{"formula": "MgIn2Po4", "sg": "I-4", "case": "neutral Po-on-Mg antisite, 35-atom cell", "xc": "HSE12", "remark": "doubtful: the run may have ended in a false, metastable or unconverged electronic or spin state", "calculated widest gap near the Fermi level [eV]": 0.983}
{"formula": "ferroferric oxide", "sg": "I4₁/amd", "case": "Os_Fe (6-fold site), on 1 of 12 sublattice sites", "xc": "BLYP", "density of states within about 0.4 eV of the Fermi level [states/eV per atom]": 0.939, "spin polarisation near the Fermi level [%]": -40.80, "net spin moment of the cell [μB]": 47.23, "largest spin moment on one atom [μB]": 3.871}
{"formula": "IrCa₂B", "sg": "R3m", "case": "Al_B, on 1 of 13 sublattice sites", "xc": "DFT (PBEsol)", "remark": "doubtful", "substitution energy [eV]": -0.4}
{"formula": "BiAuBaSe₃", "sg": "P2₁/m", "case": "(010) surface, 8.5 Å thick film", "xc": "SCAN+rVV10", "remark": "doubtful: the cells may differ in a second way, such as a distortion that only some of them made, so their differences needn't come from the stated change", "calculated band gap [eV]": 1.4}